| compound | system | method | remark | lower limit of log10 of the uptake-rate ratio Cu(111)/SiO2 at 150 °C | lower limit of log10 of the uptake-rate ratio Cu(111)/SiO2 at 250 °C | lower limit of log10 of the uptake-rate ratio Cu(111)/SiO2 at 350 °C | upper limit of the log10 uptake-rate ratio Cu(111)/SiO2 at 150 °C | upper limit of the log10 uptake-rate ratio Cu(111)/SiO2 at 250 °C | upper limit of the log10 uptake-rate ratio Cu(111)/SiO2 at 350 °C |
|---|---|---|---|---|---|---|---|---|---|
| bare Cu(111) vs. a-SiO2 (4.1 OH/nm²) | initial uptake of HfCl4 after the inhibitor trimethoxy(propyl)silane (100 Pa; a full layer wherever it stays), at 10 Pa precursor | transition-state theory on optB88-vdW//r2SCAN+rVV10 (no better than guessing on published processes) | r2SCAN+rVV10 missed its lab check on sticking probabilities; first steps on ideal surfaces, not a film's selectivity; one patch of a glass that a learned potential made; the limits are for a further step that takes 1 s or no time; the slab has a lower form; this approach missed its lab check on selectivity | -8.1 | -1.9 | -3.3 | 0.0 | 7.7 | 7.3 |